| Compound | Case | Theory | Remark | ²H C_Q [MHz] | EFG tensor asymmetry |
|---|---|---|---|---|---|
| a-InZnO (In:Zn = 2:1) | H atom (neighbours In at 1.75 Å (which has 4 O), In at 2.45 Å (5 O); nearest O at 2.69 and 2.72 Å) at an O vacancy holding two H (charge 0; as two H on metals; the missing O was bonded to 4 In; nearest metals In at 2.1 Å, In at 2.3 Å, In at 2.4 Å, In at 2.8 Å and Zn at 3.7 Å) | HSE06 on r2SCAN geometries | such values missed their lab check, which had only other elements; a learned potential made the glass | 0.060 | 0.10 |
| amorphous multicomponent oxide with In, Ga and Zn cations in a mole ratio of 5:1:3 | H atom (of a hydroxyl; nearest O at 0.995 and 1.73 Å; its O has Zn at 2.05 Å (which has 5 O), In at 2.15 Å (5 O), In at 2.21 Å (5 O)) at interstitial H (charge -1; as a hydroxyl; nearest metals In at 2.5 Å, In at 2.5 Å, Zn at 2.5 Å, In at 2.6 Å and In at 2.7 Å) | LAK on r2SCAN geometries | such values missed their lab check, which had only other elements; a learned potential made the glass; it may ionize in a larger cell; metals trap two of the electrons, and in HSE06 such forms are almost never as stable as charge +1; includes a lasting rearrangement of the glass | 0.196 | 0.04 |